Simulation summary

compound & functional & nearest surface Mo distance from adsorbate H [Å] & nearest surface Si distance from adsorbate C [Å] & longest carbon-hydrogen bond length in the adsorbate [Å] & length of the C–C bond in the adsorbed state [Å] \\
\hline
CH3CCH3 adsorbed on Mo/Si-terminated tetragonal MoSi2(110) & rev-vdW-DF2 & 2.09 & 1.98 & 1.13 & 1.53 \\